PET-MAD-S 1.6 (machine-learned potential) gives TiPtRuNb (P4mm, no. 99) a bulk modulus of 188 GPa.
PET-OMAD-S (machine-learned potential) predicts that L12 AuPd$_{3}$ has a bulk modulus of 173 GPa.
DFT-PBEsol predicts that half-Heusler PtHfGe (F-43m, no. 216) has a bulk modulus of 166 GPa.
PET-OMAD-S (machine-learned potential) predicts that AlCu$_{2}$Ti (P4mm, no. 99) has a bulk modulus of 127 GPa.
DFT-PBEsol predicts that B2 AuSc has a bulk modulus of 117 GPa.
DFT-PBE gives RbCs$_{3}$Br$_{4}$ (Pm-3m, no. 221) a bulk modulus of 11 GPa.
PET-OMAD-S (machine-learned potential) gives low cristobalite (SiO$_{2}$) (at 1.5 GPa) a bulk modulus of 18 GPa. When SiO2 (α-cristobalite, P41212) at ambient pressure is measured, the bulk modulus is 16.4 GPa (298 K, adiabatic, Voigt-Reuss-Hill average).
DFT-PBEsol predicts that VIr3 (Pm-3m) has a bulk modulus of 355 GPa.